Calculated properties

Formula  Symmetry  Case  Theory  Result
CuAlSiSe$_{4}$  No. 82  holes  r²SCAN with spin–orbit coupling  Seebeck coefficient at 300 K and a carrier concentration of 1e+18 cm⁻³ 759 μV/K; Seebeck coefficient at 300 K and a carrier concentration of 1e+19 cm⁻³ 561 μV/K; Seebeck coefficient at 300 K and a carrier concentration of 1e+20 cm⁻³ 363 μV/K; Seebeck coefficient at 300 K and a carrier concentration of 1e+21 cm⁻³ 171 μV/K
Sr$_{2}$NI  No. 166  electrons  r²SCAN with spin–orbit coupling  Seebeck coefficient at 300 K and a carrier concentration of 1e+18 cm⁻³ -521 μV/K; Seebeck coefficient at 300 K and a carrier concentration of 1e+19 cm⁻³ -325 μV/K; Seebeck coefficient at 300 K and a carrier concentration of 1e+20 cm⁻³ -145 μV/K; Seebeck coefficient at 300 K and a carrier concentration of 1e+21 cm⁻³ -42 μV/K
Ag$_{2}$AsPSe$_{4}$  No. 1  holes  HSE06 with spin–orbit coupling  Seebeck coefficient at 300 K and a carrier concentration of 1e+18 cm⁻³ 639 μV/K; Seebeck coefficient at 300 K and a carrier concentration of 1e+19 cm⁻³ 441 μV/K; Seebeck coefficient at 300 K and a carrier concentration of 1e+20 cm⁻³ 251 μV/K; Seebeck coefficient at 300 K and a carrier concentration of 1e+21 cm⁻³ 92 μV/K
BaSrTiSe$_{4}$  No. 11  electrons  HSE06 with spin–orbit coupling  Seebeck coefficient at 300 K and a carrier concentration of 1e+18 cm⁻³ -521 μV/K; Seebeck coefficient at 300 K and a carrier concentration of 1e+19 cm⁻³ -326 μV/K; Seebeck coefficient at 300 K and a carrier concentration of 1e+20 cm⁻³ -156 μV/K; Seebeck coefficient at 300 K and a carrier concentration of 1e+21 cm⁻³ -38 μV/K
CaMgP2O7  P-1  electrons  r²SCAN with spin–orbit coupling  Seebeck coefficient at 300 K and a carrier concentration of 1e+18 cm⁻³ -405 μV/K; Seebeck coefficient at 300 K and a carrier concentration of 1e+19 cm⁻³ -214 μV/K; Seebeck coefficient at 300 K and a carrier concentration of 1e+20 cm⁻³ -69 μV/K
YZnF$_{5}$  No. 15  holes  HSE06 with spin–orbit coupling  Seebeck coefficient at 300 K and a carrier concentration of 1e+18 cm⁻³ 674 μV/K; Seebeck coefficient at 300 K and a carrier concentration of 1e+19 cm⁻³ 475 μV/K; Seebeck coefficient at 300 K and a carrier concentration of 1e+20 cm⁻³ 277 μV/K; Seebeck coefficient at 300 K and a carrier concentration of 1e+21 cm⁻³ 89 μV/K
Ruddlesden–Popper Sr3Ti2O7  I4/mmm  holes  r²SCAN with spin–orbit coupling  Seebeck coefficient at 300 K and a carrier concentration of 1e+18 cm⁻³ 638 μV/K; Seebeck coefficient at 300 K and a carrier concentration of 1e+19 cm⁻³ 441 μV/K; Seebeck coefficient at 300 K and a carrier concentration of 1e+20 cm⁻³ 252 μV/K; Seebeck coefficient at 300 K and a carrier concentration of 1e+21 cm⁻³ 124 μV/K
YMoN$_{3}$  No. 15  electrons  r²SCAN with spin–orbit coupling  Seebeck coefficient at 300 K and a carrier concentration of 1e+18 cm⁻³ -636 μV/K; Seebeck coefficient at 300 K and a carrier concentration of 1e+19 cm⁻³ -439 μV/K; Seebeck coefficient at 300 K and a carrier concentration of 1e+20 cm⁻³ -251 μV/K; Seebeck coefficient at 300 K and a carrier concentration of 1e+21 cm⁻³ -103 μV/K
RbNaS  No. 129  electrons  HSE06 with spin–orbit coupling  Seebeck coefficient at 300 K and a carrier concentration of 1e+18 cm⁻³ -337 μV/K; Seebeck coefficient at 300 K and a carrier concentration of 1e+19 cm⁻³ -155 μV/K; Seebeck coefficient at 300 K and a carrier concentration of 1e+20 cm⁻³ -43 μV/K
AgInTeS$_{4}$  No. 74  holes  HSE06 with spin–orbit coupling  Seebeck coefficient at 300 K and a carrier concentration of 1e+18 cm⁻³ 698 μV/K; Seebeck coefficient at 300 K and a carrier concentration of 1e+19 cm⁻³ 500 μV/K; Seebeck coefficient at 300 K and a carrier concentration of 1e+20 cm⁻³ 302 μV/K; Seebeck coefficient at 300 K and a carrier concentration of 1e+21 cm⁻³ 112 μV/K
Ca2WO5  C2  electrons  HSE06 with spin–orbit coupling  Seebeck coefficient at 300 K and a carrier concentration of 1e+18 cm⁻³ -643 μV/K; Seebeck coefficient at 300 K and a carrier concentration of 1e+19 cm⁻³ -446 μV/K; Seebeck coefficient at 300 K and a carrier concentration of 1e+20 cm⁻³ -256 μV/K; Seebeck coefficient at 300 K and a carrier concentration of 1e+21 cm⁻³ -102 μV/K
L12 HoAl$_{3}$  -  electrons  HSE06  Seebeck coefficient at 300 K and a carrier concentration of 1e+18 cm⁻³ 0 μV/K; Seebeck coefficient at 300 K and a carrier concentration of 1e+19 cm⁻³ 0 μV/K; Seebeck coefficient at 300 K and a carrier concentration of 1e+20 cm⁻³ 1 μV/K; Seebeck coefficient at 300 K and a carrier concentration of 1e+21 cm⁻³ 0 μV/K